DFT results

| crystal | symmetry | case | method | remark | result |
|---|---|---|---|---|---|
| monoclinic As2Se3 | P21/c | P on As's site, on the 4e site with 3 Se neighbours at a mean 2.42 Å | r2SCAN+rVV10 with HSE06 band edges | - | only stable charge 0.00 e |
| ZrO₂ (monoclinic, P21/c) with an overall Al cation-site occupancy of 12.5%, a compensating O-site vacancy fraction of 3.12% and dopants filling in sequence consecutive cation planes parallel to the polar phase's ac plane | - | supercell of Zr₂₈Al₄O₆₂, σij = 0 for all components | HSE06 | not checked against measurements | mean optical permittivity 4.28 |
| cyclo[CH₂CH₂CH₂CH₂CH₂CH]* → cyclo[CH₂CH₂CH₂CH₂CHCH]* + H* on Rh(111) | - | - | optB88-vdW//rev-vdW-DF2 | not checked against measurements | reaction energy (each species adsorbed separately) -0.25 eV |
| pristine Cu(111) | - | reaction Ru(EtCp)2 → C14H17Ru* + H* (by C-H scission; Ru(EtCp)2 = bis(ethylcyclopentadienyl)ruthenium) at a full inhibitor layer of 1,3-dimethylimidazol-2-ylidene (bound by IMe → C5H7N2* + ½ H2; 3.4 per nm²), less one molecule per cell,, 1.48 nm² of surface per supercell | r2SCAN+rVV10 | not checked against measurements; an unconfirmed saddle | transition-state energy (relative to the separated reactants) 0.83 eV; activation barrier (from the adsorbed state) 1.71 eV; shift of the transition-state energy by the inhibitor (inhibited less uninhibited surface, each at its best site) 0.87 eV |
| gamma-indium(II) selenide | R3m | P at an interstitial site (Pᵢ) | G₀W₀@r2SCAN + r2SCAN+rVV10 relaxation energies | a lower state may be missing; not converged with the cell's size; not checked against measurements | transition level above valence band (+1/0) 0.46 eV; transition level above valence band (0/-1) 0.83 eV |
| H-terminated Si(110) (one H per top-layer Si atom) | - | reaction Si-H* + PH2(tBu) → Si-PH2* + isobutane (PH2(tBu) = (tert-butyl)phosphine), A = 1.25 nm², P = 10 Pa | transition-state theory on rev-vdW-DF2//r2SCAN+rVV10 | this method missed its lab check on sticking probabilities; from a constrained structure, not a true saddle; with estimated vibrations | log10 of the net rate per site in s⁻¹, ignoring competing reactions (150 °C) -36.2; log10 of the net rate per site in s⁻¹, ignoring competing reactions (250 °C) -29.3; log10 of the net rate per site in s⁻¹, ignoring competing reactions (350 °C) -24.6; log10 of the net rate per site in s⁻¹, ignoring competing reactions (450 °C) -21.2 |
| CHNH₂(a) → NH₂(a) + CH(a), RhAl(110), Al/Rh termination | - | - | RPBE//rev-vdW-DF2 | - | activation barrier from the adsorbed reactant 1.12 eV |
| splitting of chemisorbed CH₃CH₂CH₂CH₂ into adsorbed CH₃CH₂CH₂CH and a hydrogen adatom on Si-terminated C54-type TiSi₂(111) | - | - | r2SCAN+rVV10//rev-vdW-DF2 | not checked against measurements | reaction energy (each species adsorbed separately) 0.40 eV |
| gaseous SiH3SiH | - | name: silylsilylene | r2SCAN-D4//ωB97X-D3(BJ) | - | adiabatic ionization energy 8.10 eV |
| monoclinic hafnium(IV) oxide | P2₁/c | La atom occupying a Hf lattice site (La_Hf), -1 charge state, 1 × 10²⁰ defects per cm³, excluding scattering by free carriers, isotropic average | PBEsol (partly with r2SCAN force constants) + T-matrix and Boltzmann transport | the same calculation in r2SCAN missed its lab check on dopants that give free carriers; the host's anharmonic force constants fit less well than usual | lattice thermal conductivity at 300 K (with only the defect's mass change) 13.0 W/(m K) |
| beta-Si3N4 | P63/m | Ag on Si's site, net spin 2 μB at charge -1 and 1 μB at charge -2 | HSE06 | such values missed their lab check | emission width at 0 K (electron capture at charge -1) 0.49 eV; emission width at 0 K (hole capture at charge -2) 0.47 eV |
| amorphous SiO₂ containing one OH for every six silicon atoms (simulated as Si₃₆O₇₅H₆) | - | reaction Si-O + H2 → Si-H + H-O of one molecule with one Si-O bond, lowest identified by screening such bonds | rev-vdW-DF2 on r2SCAN+rVV10 geometries | barely checked against measurements; the glass is a bond-switching model; probably about 0.2 eV too low, to judge by coupled cluster on molecules | transition-state energy (relative to the free gas and the empty glass) 2.04 eV |
| reaction of MoCl₅ with HI to form MoCl₄I and HCl in the gas phase | - | - | ωB97X-D3(BJ) | - | Mo-I distance (new bond in the first product) 2.54 Å; Mo-I Mayer bond order (new bond in the first product) 1.31; Hirshfeld charge on the Mo in the first product 0.59 e; H-Cl distance (new bond in the second product) 1.28 Å; H-Cl Mayer bond order (new bond in the second product) 0.99 |
| amorphous 1:1:4 indium-gallium-zinc oxide | - | O atom (bonded to 2 Ga and 1 Zn; 2.91 Å from the defect) at an O vacancy (charge 0; the missing O was bonded to 1 Ga and 2 Zn; nearest metals Ga at 1.5 Å, Zn at 1.7 Å, Zn at 1.7 Å, Zn at 3.4 Å and Zn at 3.4 Å) | HSE06 on r2SCAN geometries | such values missed their lab check; a learned potential made the glass | quadrupole coupling C_Q of ¹⁷O 4.71 MHz |
| amorphous In-Ga-Zn oxide (In:Ga:Zn = 1:3:2) | - | Ga atom (bonded to 5 O; 3.83 Å from the defect) at interstitial H (charge -1; as H on metal; nearest metals Zn at 1.7 Å, Zn at 1.7 Å, Zn at 2.4 Å, Zn at 3.1 Å and In at 3.1 Å) | r2SCAN | such values missed their lab check; a learned potential made the glass; usually not the lowest form at this charge | quadrupole coupling C_Q of ⁷¹Ga -23.3 MHz; field-gradient asymmetry η 0.24 |
| cleavage of the Ge–H bond in the germanium cluster model Ge(GeH₃)₂(OH)–H by HF in aqueous solution | - | 1 M etchant, +3 explicit H2O, direct reaction, no adduct formed | PBE0-D3(BJ)/SMD//B3LYP-D4 | this method missed its lab check; the change with temperature is unreliable; ωB97M-V's barriers for Ge and SiGe are far above those from measured etch rates | log10 of the Eyring rate per bond in s⁻¹ (80 °C, 1 mol/L of etchant) -6.0 |